First-principles data

| Compound | Case | Functional | Remark | Result |
|---|---|---|---|---|
| GaAs(110) with one OH on each surface Ga atom and one H on each surface As atom | Ti atom (in Cl3Ti; bonded to 3 Cl, and to O of the surface) of the adsorbed product of the step O-H* + TiCl4 → O-TiCl3* + HCl, 0.74 nm⁻² coverage | r2SCAN ΔSCF on r2SCAN+rVV10 geometries | not checked against measurements; the surface is metastable, as it has a lower form; the product may have lower forms; less sure for a transition metal in a compound | initial-state contribution to the titanium 2p3/2 chemical shift from titanium with 4 bonded chlorine neighbours in TiCl4 vapour -0.92 eV |
| surface-hydroxylated anatase TiO2(001) (4.7 OH_t/nm²) | surface Ti atom (bonded to 5 O, and to Cl of the adsorbate; 1.5 Å below the adsorbate-free surface's top heavy atom) beside the adsorbed product of the step O-H* + TiCl4 → O-TiCl3* + HCl, 0.78 nm⁻² coverage | r2SCAN ΔSCF on r2SCAN+rVV10 geometries | its lab check passed, but had no case like this; the real surface's full reconstruction is left out; the product may have lower forms; less sure for a transition metal in a compound | initial-state component of the Ti 2p3/2 binding energy shift with respect to the substrate line 0.04 eV |